| Crystal | System | Method | Remark | ε(+2/+1) above the β-Ga₂O₃ valence band maximum [eV] | Transition level below conduction band of β-Ga2O3 (+2/+1) [eV] | Fermi level above the amorphous SiO₂ VBM at which charge states +2 and +1 have equal formation energy [eV] | Trap level (+2/+1) below EC of a-SiO₂ [eV] |
|---|---|---|---|---|---|---|---|
| O vacancy defect near the interface of an amorphous SiO₂ film with a β-Ga₂O₃(010) substrate | 4.3 Å deep in the a-SiO₂ layer measured from interface 1, bonded to 2 Si | HSE06 hybrid DFT | one site in one model; a metastable level; a nearby site is lower; a lower state of another sort isn't counted; not converged with the cell's size; this method missed its lab check | 3.29 | 0.91 | 3.64 | 3.83 |